Computed values

At the r2SCAN meta-GGA level, the P_Mo substitutional defect at the (112) symmetric [1-10]-tilt grain boundary in C11b MoSi2 (most stable site, one solute atom per 0.82 nm²) shows a closest P-Si separation at the solute atom of 2.41 angstrom, a closest P-Mo separation at the solute atom of 2.47 angstrom, a Bader partial charge of the P impurity atom of -0.92 e and a Voronoi volume of the P solute of 15.8 Å^3.